We ran r2SCAN meta-GGA on tetragonal Sc4NiAg3 (P4/mmm) and found that its density of states at the Fermi level is 0.72 per eV per atom.

When orthorhombic Y7Ru2Se2 (Imm2) is calculated with r2SCAN meta-GGA, the density of states at the Fermi level is 0.54 per eV per atom.

When tetragonal MoCoZn (I4mm) is calculated with r2SCAN meta-GGA, the density of states at the Fermi level is 0.38 per eV per atom.

We ran r2SCAN meta-GGA on Sr2RhSn2 (C2/m) and found that its density of states at the Fermi level is 0.51 per eV per atom.

We ran r2SCAN meta-GGA on MnRhSn (P63/mmc) and found that its density of states at the Fermi level is 0.38 per eV per atom.

We ran r2SCAN meta-GGA on monoclinic Sc2Ti4In3C3 (C2/c) and found that its density of states at the Fermi level is 0.44 per eV per atom.

We ran r2SCAN meta-GGA on tetragonal La2Sc2Sn2O (I4/mmm) and found that its density of states at the Fermi level is 0.33 per eV per atom.

When tetragonal Ti2MnFe (P4/mmm) is calculated with r2SCAN meta-GGA, the density of states at the Fermi level is 0.82 per eV per atom.

When monoclinic La4RuAu (C2/c) is calculated with r2SCAN meta-GGA, the density of states at the Fermi level is 0.96 per eV per atom.

When orthorhombic AuZnIn2 (Amm2) is calculated with r2SCAN meta-GGA, the density of states at the Fermi level is 0.30 per eV per atom.

When triclinic Cu2MnV3(PO4)6 (P1) is calculated with r2SCAN+U, the density of states at the Fermi level is 0.25 per eV per atom.

We ran r2SCAN meta-GGA on LaHfIr (P4/nmm) and found that its density of states at the Fermi level is 1.14 per eV per atom.